DFT results

Crystal & Symmetry & Case & Functional & Remark & Result \\
\hline
Cd7Sn2 & No. 162 & on the lattice of In7Sn2 & DFT-LDA & - & density of states within about 0.2 eV of the Fermi level 0.410 states/eV per atom \\
Mn3FeHg2Al2 & No. 69 & - & WC & - & density of states within about 0.2 eV of the Fermi level 0.556 states/eV per atom; spin polarisation near the Fermi level -31.61 %; largest spin moment on one atom 2.907 μB \\
Sr2Au6In & No. 225 & - & WC & doubtful & density of states within about 0.2 eV of the Fermi level 0.251 states/eV per atom \\
IrCo & I41/amd & - & optB88-vdW & - & density of states within about 0.2 eV of the Fermi level 1.277 states/eV per atom; mean Fermi velocity 3.717 10⁵ m/s; spin polarisation near the Fermi level -19.41 %; largest spin moment on one atom 0.678 μB \\